Calculated properties

The (001) surface of TiTaB3 in Cmcm (9.2 Å film) was studied in r²SCAN, where its mean distance to the nearest neighbour equals 1.986 Å, its distance between the film's outermost nuclei equals 7.703 Å and its shortest distance between two atoms equals 1.716 Å. Within GGA-PBEsol, the (11-20) surface of MnFe in P-6m2 (4.9 Å film) (remark: doubtful) is found to have a mean distance to the nearest neighbour of 2.351 Å, a distance between the film's outermost nuclei of 3.666 Å and a shortest distance between two atoms of 2.331 Å. Within r2SCAN+D3(BJ), a 2D form of radium gallium bromide (RaGa2Br6) in No. 146 (number of layers: 1) is found to have a mean distance to the nearest neighbour of 2.500 Å, a height between the outermost atoms of 4.240 Å and a lattice constant a of 7.212 Å. Within HSE, a (100) slab of lithium magnesium titanium oxide (Li2MgTiO4) in No. 119 (4.0 Å thick layer) is found to have a mean distance to the nearest neighbour of 1.928 Å, a distance between the film's outermost nuclei of 2.440 Å and a shortest distance between two atoms of 1.782 Å. Within r²SCAN, intermetallic Hf2Au3 (100) in No. 129 (8.8 Å thick layer) is found to have a mean distance to the nearest neighbour of 2.775 Å, a distance between the film's outermost nuclei of 7.023 Å and a shortest distance between two atoms of 2.701 Å. A (100) slab of silver cadmium aluminum sulfide (AgCd2AlS4) in No. 121 (5.7 Å thick layer) was studied in HSE, where its mean distance to the nearest neighbour equals 2.302 Å, its distance between the film's outermost nuclei equals 5.783 Å and its shortest distance between two atoms equals 2.187 Å. The (110) surface of YAg2In in Fm-3m (9.7 Å film) was studied in r²SCAN, where its mean distance to the nearest neighbour equals 2.977 Å, its distance between the film's outermost nuclei equals 7.573 Å and its shortest distance between two atoms equals 2.965 Å. Within r²SCAN, intermetallic Ta3W2Mo3 (010) in No. 71 (9.0 Å thick layer) is found to have a mean distance to the nearest neighbour of 2.705 Å, a distance between the film's outermost nuclei of 6.713 Å and a shortest distance between two atoms of 2.673 Å. Within r²SCAN, intermetallic TiTa2Mo3 (110) in No. 123 (4.5 Å thick layer) is found to have a mean distance to the nearest neighbour of 2.620 Å, a distance between the film's outermost nuclei of 2.141 Å and a shortest distance between two atoms of 2.602 Å. The (110) surface of Sc2TiZn3 in P4/mmm (6.9 Å film) was studied in r²SCAN, where its mean distance to the nearest neighbour equals 2.735 Å, its distance between the film's outermost nuclei equals 4.847 Å and its shortest distance between two atoms equals 2.615 Å. Ge2Te3 (11-20) in No. 166 (10.1 Å thick layer) was studied in GGA-PBEsol, where its mean distance to the nearest neighbour equals 2.709 Å, its distance between the film's outermost nuclei equals 8.579 Å and its shortest distance between two atoms equals 2.608 Å. Within GGA-PBEsol, intermetallic Li3SmBi2 (10-10) in No. 164 (8.1 Å thick layer) is found to have a mean distance to the nearest neighbour of 2.849 Å, a distance between the film's outermost nuclei of 7.148 Å and a shortest distance between two atoms of 2.726 Å.